Computed values

Cd3BeTe4 (space group I-42m), neutral Be vacancy, Be-rich by r²SCAN+rVV10 → unrelaxed formation energy 2.59 eV, change of net moment 0.0 μB
Ti8CN7 (space group Fm-3m), neutral Ti vacancy, site 8c at 0.25 0.25 0.25, Ti-rich by r2SCAN → unrelaxed formation energy 4.15 eV, change of net moment 0.0 μB
Y2Co(SO4)2(TeO3)2 (space group P-1), point defect v_Te^0, Te-rich by r²SCAN+U → unrelaxed formation energy 9.46 eV, change of net moment 0.0 μB
Al5C3N (space group P6_3mc), point defect v_N^0, N-rich by r2SCAN → unrelaxed formation energy 5.68 eV, change of net moment 1 μB
ZrMnSi2 (space group Immm), point defect v_Si^0, site 4f at 0.26 0.5 0, Si-rich by r2SCAN → unrelaxed formation energy 2.30 eV, change of net moment 0.0 μB
ditungsten boride (W2B) (space group I4/mcm), point defect v_W^0, W-rich by r2SCAN → unrelaxed formation energy 2.80 eV, change of net moment 0.0 μB
CaPdBN (space group P4/nmm), point defect v_Pd^0, Pd-rich by r2SCAN → unrelaxed formation energy 2.14 eV, change of net moment 0.0 μB
AgBi6S9 (space group C2/m), point defect v_Bi^0, site 4i at 0.35 0 0.43, Bi-rich by r²SCAN+rVV10 → unrelaxed formation energy -0.06 eV, change of net moment 0.0 μB
PbSb2O6-type CaSb2O6 (space group P-31m), neutral Sb vacancy, Sb-rich by r2SCAN → unrelaxed formation energy 13.74 eV, change of net moment 1 μB
Au2TiAl (space group Fm-3m), point defect v_Au^0, Au-rich by r2SCAN → unrelaxed formation energy 1.09 eV, change of net moment 0.0 μB
delta′-Ti2N (space group I41/amd), neutral N vacancy, N-rich by r2SCAN → unrelaxed formation energy 4.96 eV, change of net moment 0.0 μB
LaIrIn (space group P-62m), neutral In vacancy, In-rich by r2SCAN → unrelaxed formation energy 2.27 eV, change of net moment 0.0 μB
Sr2CaZn (space group P4/mmm), neutral Ca vacancy, Ca-rich by r2SCAN → unrelaxed formation energy 1.11 eV
In2TeSe2 (space group I4_1md), point defect v_Se^0, Se-rich by r²SCAN+rVV10 → unrelaxed formation energy 2.94 eV, change of net moment 0.0 μB
MnGaGe (space group P4/nmm), point defect v_Mn^0, Mn-rich by r2SCAN → unrelaxed formation energy 1.00 eV, change of net moment 2.6 μB
ZrIr3B4 (space group P6_3/m), point defect v_B^0, site 2b at 0 0 0, B-rich by r2SCAN → unrelaxed formation energy -0.05 eV, change of net moment 0.0 μB
TaNiAs (space group Pnma), point defect v_As^0, As-rich by r2SCAN → unrelaxed formation energy 2.68 eV, change of net moment 0.0 μB
L21 Co2FeSi, point defect v_Co^0, Co-rich by r2SCAN → unrelaxed formation energy 1.42 eV, change of net moment -2.7 μB
Sr5(BO3)3F (space group Pnma), neutral F vacancy, F-rich by r2SCAN → unrelaxed formation energy 6.73 eV, change of net moment 1 μB
1T-titanium diselenide, point defect v_Ti^0, Ti-rich by r²SCAN+rVV10 → unrelaxed formation energy 6.57 eV, change of net moment 0.0 μB
iron monoboride (FeB) (space group Cmcm), point defect v_Fe^0, Fe-rich by r2SCAN → unrelaxed formation energy 1.97 eV, change of net moment -2.3 μB
pyrite-type PtSb2 (space group Pa-3), neutral Sb vacancy, Sb-rich by r2SCAN → unrelaxed formation energy 3.39 eV, change of net moment 0.0 μB
gadolinium oxyorthosilicate (Gd2SiO5) (space group C2/c), point defect v_Gd^0, site 8f at 0.04 0.25 0.46, Gd-rich by r2SCAN → unrelaxed formation energy 16.03 eV, change of net moment 6 μB
Ba8HfTi7O24 (space group I4mm), neutral O vacancy, site 8d at 0.25 0 0.12, O-rich by r2SCAN → unrelaxed formation energy 6.37 eV